Simulation summary

* VFeP (space group Pnma): r2SCAN bulk modulus 226 GPa
* CuRh(SO4)2 (space group C2/m): r2SCAN a-axis lattice thermal conductivity at room temperature (r2SCAN, phonon BTE) 2.12 W/mK, lattice thermal conductivity along the b axis at room temperature (BTE, r2SCAN) 2.59 W/mK, lattice thermal conductivity κL in the c direction at room temperature from the phonon BTE with the r2SCAN functional 1.06 W/mK, r2SCAN BTE mean free path Λ50 at 50% thermal conductivity accumulation at room temperature 3.0 nm, Tr(κL)/3 of the isotopically pure material at room temperature (BTE, r2SCAN functional) 1.95 W/mK, relative weight of four-phonon processes in the scattering of heat-conducting phonons at room temperature (r2SCAN Boltzmann transport) 30.3 %
* BiSb₃S₆ (space group #11): the study of doping limits (r²SCAN+rVV10, against HSE06's band edges) p-type pinning energy relative to the VBM 0.37 eV, n-type Fermi-level limit below EC 0.43 eV
* ordered Sc₀.₂₅Al₀.₇₅N (space group #121): r2SCAN calculated Kane energy at the minimum direct band gap 0.20 eV